## PbS (space group P63mc), (10-10) surface, 10.7 Å film
PET-OMAD-S (machine-learned potential) results
surface formation energy: 0.36 J/m2

## SrCaO2 (space group P-6m2)
r²SCAN+rVV10 results
remark: doubtful: it includes the strain energy of another functional's geometry
E_f: -3.05 eV/atom

## SnSi5(100) surface (space group I-4m2), 4.0 Å film, hydrogen-capped
DFT (PBEsol) results
E_vac − E_VBM: 4.72 eV

## ScCuSi (space group P31m), Hf(Sc) defect, 1 in 9
SevenNet-l3i5 (machine-learned potential) results
substitution energy E_sub: 0.17 eV

## Sb2SeTe2, Te(Se)[0] defect in a sheet, 35-atom cell, from the pure elements
DFT (LDA) results
formation energy: 0.12 eV

## Na3Ba3BiP2 (space group P-6)
PBE+D3(BJ) results
E_f: -0.78 eV/atom

## VNbO4 (space group P-421m), (100) surface, 9.4 Å film
DFT (PBE) results
surface formation energy: 0.82 J/m2

## hafnium disilicide (HfSi2) (space group C2/c), Ge(Si) defect (next to 4 Hf and 4 Si), 1 in 20
DFT (r2SCAN) results
unit cell dimension a: 3.662 Å
length of lattice vector b: 14.62 Å
c lattice constant: 3.642 Å
average distance from the dopant site to its 8 nearest neighbors: 2.712 Å
change in average atomic volume: 0.430 %

## TaNbW2Mo2 (space group Amm2)
DFT (PBEsol) results
E_f: -0.08 eV/atom

## rock-salt CaSe (space group Fm-3m), (110) surface, 6.2 Å film
DFT (PBEsol) results
calculated Eg^dir: 1.171 eV
observed: bulk CaSe (NaCl type, Fm-3m): smallest direct gap = 4.9 eV (single crystal, 2 K, direct gap at X point)

## marcasite iron ditelluride(001) surface (space group Pnnm), 5.8 Å film
DFT (PBEsol) results
remark: doubtful
magnetic moment per atom: 0.35 μB per atom

## Li2TaNbO6(11-20) surface (space group R-3), 10.3 Å film
DFT (r2SCAN) results
E_vac − E_VBM: 7.31 eV

## orthorhombic iridium monosilicide(100) surface, 13.9 Å film
r²SCAN+SOC results
average DOS within approximately ±0.2 eV of the Fermi level: 0.564 states/eV per atom

## Cu2ScInW4O16 (space group C2)
DFT (PBEsol) results
remark: doubtful
conduction-band effective mass: 1.63 m_0

## Pd6Ge2Si (space group P3), As substituting for Ge (9-fold site), 1 in 6
PET-MAD-S 1.6 (machine-learned potential) results
substitution energy E_sub: 0.33 eV

## PdHg, (110) thin film, about 11 Å thick, with In for the outermost Hg
DFT (LDA) results
electron work function: 4.74 eV